Computed values

PET-OMAD-S (machine-learned potential) run on siegenite (Ni2CoS4), -2.4% (001) biaxial strain finished: energy relative to the unstrained cell = 15.35 meV/atom, mean in-plane stress, positive in tension = -6.884 GPa
GFN1-xTB (tight binding) run on B2NP (R3m), +3% biaxial strain in the (0001) plane finished: energy relative to the unstrained cell = 22.74 meV/atom, mean in-plane stress, positive in tension = 13.29 GPa